| compound | space group | functional | result |
|---|---|---|---|
| Cu2O(SeO3) | P213 | r2SCAN meta-GGA | 1D u_rms(Cu) at 298 K 0.093 Å; 1D u_rms(Se) at 298 K 0.091 Å; 1D u_rms(O) at 298 K 0.119 Å |
| Rh2Al5 | P63/mmc | r2SCAN meta-GGA | 1D u_rms(Rh) at 298 K 0.062 Å; 1D u_rms(Al) at 298 K 0.082 Å |
| AgMg2GaS4 | I-42m, No. 121 | r2SCAN meta-GGA | 1D u_rms(Ag) at 298 K 0.157 Å; 1D u_rms(Mg) at 298 K 0.114 Å; 1D u_rms(Ga) at 298 K 0.100 Å; 1D u_rms(S) at 298 K 0.107 Å |
| PtAu2F8 | P-1, No. 2 | r2SCAN+rVV10 | 1D u_rms(Pt) at 298 K 0.095 Å; 1D u_rms(Au) at 298 K 0.100 Å; 1D u_rms(F) at 298 K 0.135 Å |
| La3V2N6 | I4/mmm, No. 139 | r2SCAN meta-GGA | 1D u_rms(La) at 298 K 0.065 Å; 1D u_rms(V) at 298 K 0.061 Å; 1D u_rms(N) at 298 K 0.077 Å |
| Ca2ZrTiGe2O10 | P-1 | r2SCAN meta-GGA | 1D u_rms(Ca) at 298 K 0.102 Å; 1D u_rms(Zr) at 298 K 0.068 Å; 1D u_rms(Ti) at 298 K 0.069 Å; 1D u_rms(Ge) at 298 K 0.066 Å; 1D u_rms(O) at 298 K 0.087 Å |
| Mg2TeO5 | C2/c | r2SCAN meta-GGA | 1D u_rms(Mg) at 298 K 0.075 Å; 1D u_rms(Te) at 298 K 0.054 Å; 1D u_rms(O) at 298 K 0.076 Å |
| GdP5 | P21/m, No. 11 | r2SCAN meta-GGA | 1D u_rms(Gd) at 298 K 0.081 Å; 1D u_rms(P) at 298 K 0.086 Å |
| CuInS2 | Pna21 | r2SCAN meta-GGA | 1D u_rms(Cu) at 298 K 0.129 Å; 1D u_rms(In) at 298 K 0.104 Å; 1D u_rms(S) at 298 K 0.100 Å |
| Cu2ZnSiS4 | Pc | r2SCAN meta-GGA | 1D u_rms(Cu) at 298 K 0.116 Å; 1D u_rms(Zn) at 298 K 0.102 Å; 1D u_rms(Si) at 298 K 0.081 Å; 1D u_rms(S) at 298 K 0.087 Å |
| Zn3N2 | Ia-3 | r2SCAN meta-GGA | 1D u_rms(Zn) at 298 K 0.088 Å; 1D u_rms(N) at 298 K 0.077 Å |
| ordered InAs0.5P0.5 | P-4m2, No. 115 | r2SCAN+rVV10 | 1D u_rms(In) at 298 K 0.107 Å; 1D u_rms(As) at 298 K 0.100 Å; 1D u_rms(P) at 298 K 0.098 Å |
| TmCrO3 | Pnma | r2SCAN+U | 1D u_rms(Tm) at 298 K 0.062 Å; 1D u_rms(Cr) at 298 K 0.052 Å; 1D u_rms(O) at 298 K 0.070 Å |
| MnSbO4 | Cmmm, No. 65 | r2SCAN+U | 1D u_rms(Mn) at 298 K 0.064 Å; 1D u_rms(Sb) at 298 K 0.056 Å; 1D u_rms(O) at 298 K 0.076 Å |
| Ba3Cr2MoO9 | P63/mmc | r2SCAN+U | 1D u_rms(Ba) at 298 K 0.075 Å; 1D u_rms(Cr) at 298 K 0.057 Å; 1D u_rms(Mo) at 298 K 0.052 Å; 1D u_rms(O) at 298 K 0.077 Å |
| YInSeS | R3m | r2SCAN+rVV10 | 1D u_rms(Y) at 298 K 0.110 Å; 1D u_rms(In) at 298 K 0.186 Å; 1D u_rms(Se) at 298 K 0.112 Å; 1D u_rms(S) at 298 K 0.111 Å |
| Cu3CdTi4O12 | Im-3, No. 204 | r2SCAN meta-GGA | 1D u_rms(Cu) at 298 K 0.069 Å; 1D u_rms(Cd) at 298 K 0.109 Å; 1D u_rms(Ti) at 298 K 0.075 Å; 1D u_rms(O) at 298 K 0.074 Å |
| Mn2InTaO6 | R3 | r2SCAN+U | 1D u_rms(Mn) at 298 K 0.083 Å; 1D u_rms(In) at 298 K 0.065 Å; 1D u_rms(Ta) at 298 K 0.059 Å; 1D u_rms(O) at 298 K 0.081 Å |
| MgInAlO4 | P4122, No. 91 | r2SCAN meta-GGA | 1D u_rms(Mg) at 298 K 0.069 Å; 1D u_rms(In) at 298 K 0.063 Å; 1D u_rms(Al) at 298 K 0.062 Å; 1D u_rms(O) at 298 K 0.070 Å |
| Cs2SiSe4 | C2/m, No. 12 | r2SCAN+rVV10 | 1D u_rms(Cs) at 298 K 0.165 Å; 1D u_rms(Si) at 298 K 0.135 Å; 1D u_rms(Se) at 298 K 0.151 Å |
| BaSrPdF6 | Aea2, No. 41 | r2SCAN meta-GGA | 1D u_rms(Ba) at 298 K 0.097 Å; 1D u_rms(Sr) at 298 K 0.096 Å; 1D u_rms(Pd) at 298 K 0.095 Å; 1D u_rms(F) at 298 K 0.135 Å |
| CaRu2Ge2 | I4/mmm, No. 139 | r2SCAN meta-GGA | 1D u_rms(Ca) at 298 K 0.098 Å; 1D u_rms(Ru) at 298 K 0.067 Å; 1D u_rms(Ge) at 298 K 0.072 Å |
| RbLuSe2 | R-3m, No. 166 | r2SCAN+rVV10 | 1D u_rms(Rb) at 298 K 0.125 Å; 1D u_rms(Lu) at 298 K 0.091 Å; 1D u_rms(Se) at 298 K 0.093 Å |
| KMnBi | P4/nmm, No. 129 | r2SCAN+rVV10 | 1D u_rms(K) at 298 K 0.142 Å; 1D u_rms(Mn) at 298 K 0.122 Å; 1D u_rms(Bi) at 298 K 0.115 Å |